| crystal | symmetry | case | method | remark | ΔE_sub [eV] |
|---|---|---|---|---|---|
| ScRhGaAl4 | P4/mmm | In substituting for Al, 1 in 16 | PET-MAD-S 1.6 (machine-learned potential) | - | 0.67 |
| Y₂Sn₃Sb | I4₁/amd, No. 141 | Al_Sn center (12-fold site), 1 of 12 replaced | MACE-MPA-0 (machine-learned potential) | - | 0.60 |
| MoRu3Si2 | P4/mmm | Pt substituting for Ru (13-fold site), 1 in 12 | MACE-MPA-0 (machine-learned potential) | - | -0.03 |
| 5H-CaAlSi | P6̄m2, No. 187 | Cd_Ca center (site 3 of 3), 1 of 15 replaced | DFT-HSE06 | doubtful | 2.17 |
| Y6SbP2Se3 | P-1 | Br substituting for P, 1 in 6 | DFT-r2SCAN | - | 1.55 |
| NbCo₄Al | F4̄3m, No. 216 | Ge_Al center, 1 of 4 replaced | PET-OMat-S (machine-learned potential) | - | 1.05 |
| Ti3Ir2Sn3 | P-62m | W substituting for Ti, 1 in 9 | DFT-r2SCAN | - | 2.16 |
| NaLa₂FeO₆ | R3̄, No. 148 | Co_Fe center, 1 of 4 replaced | vdW-DF-cx | doubtful: it includes the strain energy of another functional's geometry | 1.88 |
| CoIn₆ | P4/mmm, No. 123 | Zn_In center (site 1 of 3), 1 of 24 replaced | DFT-PBEsol | - | 0.25 |
| Sr₂PtNSb | P4/mmm, No. 123 | Ca_Sr center, 1 of 12 replaced | PET-MAD-S 1.6 (machine-learned potential) | - | 0.09 |
| Ta₂CoAl₃ | R3̄m, No. 166 | Ti_Ta center, 1 of 8 replaced | DFT-r2SCAN | - | 0.05 |
| CdIn₂S₂Se₂ | C2, No. 5 | Al_In center (site 1 of 2), 1 of 10 replaced | DFT-PBEsol | - | -1.04 |